Within r²SCAN, InTaO3 (Fd-3m) is found to have a G of 83 GPa and an elastic modulus of 209 GPa.